First-principles data

| Compound | Symmetry | Case | Method | Result |
|---|---|---|---|---|
| Sr2MgIr4Ge3 | P-4m2 | - | r²SCAN | unit-cell edge length a 4.229 Å; lattice constant c 10.60 Å |
| Ca2Ag | I4/mcm | neutral oxygen interstitial defect (O_i), 24-atom cell, Ag-rich growth conditions | r²SCAN | defect formation enthalpy ΔHf -5.51 eV |